We ran LAK on Al<sub>3</sub>GaInY<sub>2</sub>P<sub>7</sub> (Cm, no. 8) and found that its calculated energy gap is 1.88 eV.